DFT results

1. Si(100)-(2×1), with one Br on each dimer atom, one impact of a neutral 50 eV Ar atom, incident at 55° from the normal, on a line that passes 1.80 Å from Br 2.1 Å above the top and 1.84 Å from Br 2.1 Å above the top, slab at 0 K, depths below the host's highest atom, negative above it: r2SCAN molecular dynamics (remark: one trajectory, not a mean) substrate kinetic energy E_k at 0.8 fs 0.00 eV, substrate kinetic energy E_k at 5 fs 0.00 eV, substrate kinetic energy E_k at 9.2 fs 0.00 eV, substrate kinetic energy E_k at 13.4 fs 0.00 eV, substrate kinetic energy E_k at 17.6 fs 0.00 eV, substrate kinetic energy E_k at 21.8 fs 0.00 eV